Computed values

Compound  Symmetry  Functional  Volume per atom [Å³/atom]
RbCr3As3  P21/m  r2SCAN+rVV10  23.0